{"formula": "La5Ag4Sn", "sg": "P4/mmm", "xc": "HSE06 hybrid DFT", "theoretical energy band gap [eV]": 0.0}
{"formula": "monoclinic Zr4N3", "sg": "C2/m, #12", "xc": "DFT-LDA", "theoretical energy band gap [eV]": 0.0}
{"formula": "LiTiNO", "sg": "Pmmn", "xc": "HSE06 hybrid DFT", "theoretical energy band gap [eV]": 2.2}
{"formula": "TiNb2Mo", "sg": "Immm", "xc": "HSE06 hybrid DFT", "theoretical energy band gap [eV]": 0.0}
{"formula": "trigonal Ti3Se2Te4", "sg": "P-3m1, #164", "case": "on the lattice of Zr3Se2Te4", "xc": "HSE06+D3(BJ)", "theoretical energy band gap [eV]": 0.0}
{"formula": "monoclinic CaO4", "sg": "C2/c, #15", "case": "on the lattice of BaO4", "xc": "LAK", "theoretical energy band gap [eV]": 0.0}
{"formula": "orthorhombic Co2Cu4AgMg", "sg": "Pmm2, #25", "xc": "PBEsol+DMFT", "theoretical energy band gap [eV]": 0.0}
{"formula": "orthorhombic Bi2Al3P3S3", "sg": "Pmm2, #25", "xc": "DFT (PBEsol)", "theoretical energy band gap [eV]": 0.0}
{"formula": "CoPd", "sg": "R-3m", "case": "at 6 GPa", "xc": "DFT (PBEsol)", "theoretical energy band gap [eV]": 0.0, "observed": "Pd0.5Co0.5 (alloy) at ambient pressure: band gap 0 eV (metallic, no gap)"}
{"formula": "Al4GaP5", "sg": "I-4", "xc": "HSE06 hybrid DFT", "theoretical energy band gap [eV]": 2.3}
{"formula": "cubic NaNbO3", "case": "at 8 GPa", "xc": "r2SCAN meta-GGA", "theoretical energy band gap [eV]": 2.2, "observed": "NaNbO3 (cubic perovskite, Pm-3m) at ambient pressure: band gap 3.29 eV"}
{"formula": "monoclinic Ti2Re2S7Te", "sg": "Pm, #6", "case": "on the lattice of W2Re2S7Te", "xc": "HSE06+D3(BJ)", "theoretical energy band gap [eV]": 0.0}
{"formula": "URhSn5", "sg": "P4/mmm", "xc": "HSE06 hybrid DFT", "theoretical energy band gap [eV]": 0.0}
{"formula": "tetragonal GdCdAsO", "sg": "P4/nmm, #129", "case": "on the lattice of GdZnAsO", "xc": "LC-ωPBE", "remark": "doubtful: the k-points may have missed a band edge, or a crossing of bands", "theoretical energy band gap [eV]": 6.2}
{"formula": "monoclinic BaPb2Ag3O6", "sg": "C2/m, #12", "xc": "HISS+SOC", "theoretical energy band gap [eV]": 0.0}
{"formula": "monoclinic Tl2SrZn2S4", "sg": "C2/m, #12", "xc": "vdW-DF2", "theoretical energy band gap [eV]": 1.8}
{"formula": "monoclinic Mg2CdBr6", "sg": "C2/m, #12", "xc": "N12-SX", "theoretical energy band gap [eV]": 4.6}
{"formula": "rhombohedral NpO2F2", "sg": "R-3m, #166", "case": "+1% uniaxial strain along [11-20]", "xc": "rVV10", "theoretical energy band gap [eV]": 0.3}
{"formula": "tetragonal Ta3NbRu4", "sg": "I4/mmm, #139", "xc": "r2SCAN meta-GGA", "theoretical energy band gap [eV]": 0.0}
{"formula": "Pd5In", "sg": "Cmmm", "case": "+3.6% shear strain between [010] and [100]", "xc": "vdW-DF-cx", "theoretical energy band gap [eV]": 0.0}
{"formula": "rhombohedral Ge7S2SeTe4", "sg": "R3m, #160", "case": "+1.6% biaxial strain in the (0001) plane, other dimensions held", "xc": "OFR2", "theoretical energy band gap [eV]": 0.4}
{"formula": "BaIn2SnO6", "sg": "R-3", "xc": "DSH", "theoretical energy band gap [eV]": 5.4}
{"formula": "tetragonal Sn2CrTe2F2", "sg": "P-4m2, #115", "xc": "HSE06 hybrid DFT", "remark": "not the ground state", "theoretical energy band gap [eV]": 0.0}
{"formula": "orthorhombic ZrCuAl", "sg": "Imma, #74", "xc": "HSE06 hybrid DFT", "theoretical energy band gap [eV]": 0.0}
{"formula": "tetragonal TaPd8", "sg": "I4/mmm, #139", "xc": "SCAN", "theoretical energy band gap [eV]": 0.0}
{"formula": "monoclinic Li2PbSnS2Se2", "sg": "P2, #3", "case": "+1.5% biaxial strain in the (001) plane", "xc": "HSE06 hybrid DFT", "theoretical energy band gap [eV]": 2.7}
{"formula": "trigonal BaCaCu2As2", "sg": "P-3m1, #164", "xc": "HLE17", "theoretical energy band gap [eV]": 0.2}
{"formula": "orthorhombic Mg2WO5", "sg": "Cmcm, #63", "xc": "RS-DDH", "theoretical energy band gap [eV]": 4.5}
{"formula": "Sr2In2S5", "sg": "Ima2", "xc": "HSE06 hybrid DFT", "theoretical energy band gap [eV]": 1.4}
{"formula": "tetragonal WCo8", "sg": "I4/mmm, #139", "xc": "r2SCAN meta-GGA", "theoretical energy band gap [eV]": 0.0}
{"formula": "BaLa2CdS5", "sg": "I4/mcm", "xc": "DFT (PBEsol)", "theoretical energy band gap [eV]": 1.0}
{"formula": "trigonal Nb3CrAl2B2", "sg": "P3m1, #156", "xc": "HSE06 hybrid DFT", "theoretical energy band gap [eV]": 0.0}